Calculated properties

HSE06 gives a (10-10)-oriented slab of CrIr5 (about 12 Å thick ({11-20} on the underlying hexagonal axes), with Rh for the outermost Ir) a density of states N(E) averaged over approximately E_F ± 0.2 eV of 0.662 states/eV per atom.

r2SCAN gives BaLi2Mg2Si2(10-10) (space group #166) (3.9 Å film) (remark: doubtful: it includes the strain energy of another functional's geometry) a specific surface energy of 0.85 J/m^2.

PBEsol predicts that a (10-11) film of Ti4Mo3 (about 11 Å thick ({433} on the underlying cubic axes)) has a vacuum work function of 3.30 eV.

HSE06 gives Al5Ni3Pt2(101) (space group #123) (5.8 Å film) a vacuum work function of 4.18 eV.